| Crystal | Symmetry | System | Method | Result |
|---|---|---|---|---|
| WTa2ZrC4 | Cmmm | +1% biaxial strain in the (010) plane | WC | volume 11.4 A^3/atom |
| InAgPCl | P3m1 | - | GGA-PBE | compression modulus 42 GPa |
| YLuTa2O8 | P2 | at 1.5 GPa | GGA-PBEsol | a-axis lattice constant 5.054 angstrom; b-axis length 5.349 angstrom; c lattice constant 5.232 angstrom; ρ_calc 8.905 g/cc; mean nearest-neighbour (NN) spacing 1.970 angstrom; shortest O–X distance (X in the first shell) 1.872 angstrom |
| Ge2BiSb3Te8 | Cm | at 3 GPa | HSE03 | theoretical band gap 0.00 eV |
| RhRu11 | Amm2 | -2.4% biaxial strain in the (010) plane | r²SCAN | theoretical band gap 0.00 eV |
| CoBi2SnO6 | R3 | - | SevenNet-0 (machine-learned potential) | compression modulus 83 GPa |
| SnSiO4 | P6_3 | -2% biaxial strain in the (0001) plane | GGA-PBE | a-axis lattice constant 5.277 angstrom; c lattice constant 9.530 angstrom; ρ_calc 3.046 g/cc; mean nearest-neighbour (NN) spacing 1.687 angstrom; shortest O–X distance (X in the first shell) 1.626 angstrom; distance from oxygen to the furthest atom in its first coordination sphere 1.649 angstrom |
| WZrC2 | P-6m2 | -1% biaxial strain in the (0001) plane | GGA-PBE | average DOS within approximately ±0.2 eV of the Fermi level 0.652 states/eV per atom; Fermi-surface average of vF 3.101 10⁵ m/s; E_strained − E_unstrained 4.510 meV atom⁻¹; mean in-plane stress (negative in compression) -6.189 GPa |